Calculated properties

| formula | space group | functional | result | observed |
|---|---|---|---|---|
| La<sub>7</sub>Pt<sub>3</sub> | P6<sub>3</sub>mc | r²SCAN | density 8.43 g/cm³; energy relative to competing phases -22 meV per atom; cohesive energy E<sub>c</sub> 5.30 eV atom⁻¹; density of states at the Fermi energy 0.99 per eV per atom | - |
| LaRhTe | P63mc | r²SCANh | density 8.39 g/cm³ | - |
| GeAs<sub>2</sub>Te<sub>4</sub> | R3m | r²SCAN+rVV10 | density 6.26 g/cm³; energy relative to competing phases 14 meV per atom; cohesive energy E<sub>c</sub> 2.90 eV atom⁻¹; density of states at the Fermi energy 0.02 per eV per atom | GeAs2Te4 (trigonal, R-3m): density = 6.26 g/cm³ (X-ray density) |
| TiV<sub>5</sub>B<sub>2</sub> | Pmmn | GGA-PBE | density 5.74 g/cm³; energy relative to competing phases 58 meV per atom; cohesive energy E<sub>c</sub> 5.99 eV atom⁻¹; density of states at the Fermi energy 1.13 per eV per atom | - |
| NaNiRuO4 | P-1 | r²SCAN+U | density 4.78 g/cm³ | - |
| Li<sub>4</sub>Pt<sub>3</sub>O<sub>8</sub> | P4<sub>3</sub>32 | r²SCAN | density 8.11 g/cm³; energy relative to competing phases 51 meV per atom; cohesive energy E<sub>c</sub> 4.35 eV atom⁻¹ | - |
| LiV<sub>2</sub>HO<sub>2</sub> | P-3m1 | r²SCAN | density 5.00 g/cm³; energy relative to competing phases -26 meV per atom; cohesive energy E<sub>c</sub> 4.99 eV atom⁻¹; density of states at the Fermi energy 0.13 per eV per atom | - |
| Zr<sub>4</sub>CoSi | I422 | r²SCAN | density 6.57 g/cm³; energy relative to competing phases 60 meV per atom; cohesive energy E<sub>c</sub> 5.82 eV atom⁻¹; density of states at the Fermi energy 0.73 per eV per atom | - |
| KLiSc2Se4 | R-3m | r²SCAN+rVV10 | density 4.09 g/cm³; energy relative to competing phases 5 meV per atom; cohesive energy E<sub>c</sub> 4.58 eV atom⁻¹ | - |
| Eu<sub>3</sub>TlO | Pm-3m | r²SCAN | density 8.79 g/cm³; energy relative to competing phases -25 meV per atom; cohesive energy E<sub>c</sub> 3.78 eV atom⁻¹; density of states at the Fermi energy 1.48 per eV per atom | - |
| CsNaCl2 | Fm-3m | r²SCAN+rVV10 | density 3.24 g/cm³; energy relative to competing phases 212 meV per atom; cohesive energy E<sub>c</sub> 3.17 eV atom⁻¹ | - |
| Cs2CdCoO4 | P21/m | r²SCAN+U | density 5.43 g/cm³; energy relative to competing phases 37 meV per atom | - |
| Sr3Cr2O8 | C2/c | r²SCAN+U | density 4.55 g/cm³; energy relative to competing phases -17 meV per atom | - |
| SrThAs<sub>2</sub> | I4<sub>1</sub>/amd | r²SCAN | density 6.65 g/cm³; energy relative to competing phases 33 meV per atom; cohesive energy E<sub>c</sub> 4.95 eV atom⁻¹ | - |
| Be<sub>2</sub>Fe(PO<sub>4</sub>)<sub>2</sub> | P-3 | r²SCAN+U | density 3.32 g/cm³; energy relative to competing phases -31 meV per atom | - |
| CsNbTe<sub>3</sub> | P6<sub>3</sub>mc | GGA-PBE | density 5.30 g/cm³; cohesive energy E<sub>c</sub> 3.61 eV atom⁻¹; density of states at the Fermi energy 0.28 per eV per atom | - |
| LaAu<sub>2</sub>Sb | P6<sub>3</sub>/mmc | r²SCAN | density 11.18 g/cm³; energy relative to competing phases 22 meV per atom; cohesive energy E<sub>c</sub> 4.19 eV atom⁻¹; density of states at the Fermi energy 0.19 per eV per atom | - |
| NiPdF<sub>4</sub> | P-42<sub>1</sub>m | r²SCAN+U | density 5.32 g/cm³; energy relative to competing phases 17 meV per atom | - |
| (S4Br2)(BBr3)2 | C2 | r²SCAN+D4 | density 2.96 g/cm³; energy relative to competing phases 33 meV per atom | - |
| TlCr4VS8 | C2/m | r²SCAN | density 4.59 g/cm³; energy relative to competing phases 15 meV per atom; cohesive energy E<sub>c</sub> 4.20 eV atom⁻¹ | - |
| Cs<sub>2</sub>NaCrCl<sub>6</sub> | Fm-3m | r²SCAN+U | density 3.34 g/cm³; energy relative to competing phases -12 meV per atom | - |
| (PBr<sub>3</sub>)(P<sub>4</sub>O<sub>9</sub>) | R3m | r²SCAN+D4 | density 2.66 g/cm³ | - |
| CoFeO<sub>3</sub> | R3c | r²SCAN+U | density 5.78 g/cm³; energy relative to competing phases 62 meV per atom | - |
| K<sub>2</sub>IrAs<sub>2</sub> | Amm2 | GGA-PBE | density 4.98 g/cm³; energy relative to competing phases 122 meV per atom; cohesive energy E<sub>c</sub> 3.31 eV atom⁻¹; density of states at the Fermi energy 0.60 per eV per atom | - |